{"formula": "Cd1 Mg4 Se3 Te2", "sg": "#8", "xc": "HISS", "theoretical minimum vertical band gap [eV]": 2.888, "harmonic average of the effective mass of holes over crystal directions [m₀]": 0.557}
{"formula": "C6H15N3O7", "sg": "#4", "xc": "DFT (LDA)", "theoretical minimum vertical band gap [eV]": 3.501}
{"formula": "tetragonal BaTiO3", "sg": "#99", "case": "+1.2% [110] uniaxial strain", "xc": "vdW-DF-C09", "theoretical minimum vertical band gap [eV]": 2.043, "experimental value": "unstrained BaTiO3 (tetragonal, P4mm): smallest direct gap = 3.13 eV (single crystal, 298 K, from k^2 extrapolation, optical absorption edge)"}
{"formula": "chalcopyrite CdGeP2", "sg": "#122", "xc": "hybrid DFT (HSE06)", "theoretical minimum vertical band gap [eV]": 1.706, "experimental value": "band gap = 1.8 eV"}
{"formula": "Ca1 Cu4 O4 Sr1", "sg": "#119", "case": "strained +6.75% in shear between [100] and [001]", "xc": "mBJ", "remark": "doubtful: the cells may differ in a second way, such as a distortion that only some of them made, so their differences needn't come from the stated change", "theoretical minimum vertical band gap [eV]": 1.955}
{"formula": "Mg4 S7 Sn3", "sg": "#44", "case": "P = 2 GPa", "xc": "DFT (LDA)", "theoretical minimum vertical band gap [eV]": 0.579}
{"formula": "Hf1 O6 Pb2 Sn1", "sg": "#123", "xc": "DFT (r2SCAN)", "theoretical minimum vertical band gap [eV]": 3.009}
{"formula": "As5 B6 Sb1", "sg": "#8", "case": "fixed B6P5Sb cell", "xc": "GFN1-xTB (tight binding)", "theoretical minimum vertical band gap [eV]": 1.148}